Computed values

Q: What does PET-OMat-S (machine-learned potential) give for ordered CdS0.8Se0.2 (I4/m)?
A: The average volume per atom is 21.4 Å³ per atom.